DFT results

A-type lanthanum oxide, N replacing O complexed with N replacing O (NO–NO), charge -1, spin 1/2, on the O site with 6 La at a mean 2.73 Å and the O site with 4 La at a mean 2.39 Å, about Cs symmetry, nucleus: La with 6 O at 2.37 to 2.76 Å and 1 N at 2.75 Å, 2.75 Å from the atom with the most spin by DD-PBE0 on HSE06 geometries (remark: this charge is never the stable one; the isotropic part lacks core polarization) => isotropic hyperfine constant a_iso of ¹³⁹La -20.0 MHz, axial component T of the ¹³⁹La A-tensor (A∥ = a_iso + 2T) -2.19 MHz